Simulation summary

formula, space group, theory, shear modulus of elasticity [GPa], Young modulus [GPa], lateral contraction ratio ν, mass density [g/cc], bulk modulus [GPa], universal anisotropy index A^U, measured
Na2Te, Fm-3m, r²SCAN+rVV10, 12.4, 31.3, 0.26, 3.04, 21.5, 0.02, density = 2.9 g/cm³
Ba2Zn3Si, Fmmm, DFT (r2SCAN), 21.6, 54.5, 0.26, 4.99, 37.7, 0.25, -